First-principles data

Compound  Space group  Theory  Computed Eg [eV]
Ir3Cu  P4/mmm  HISS  0.00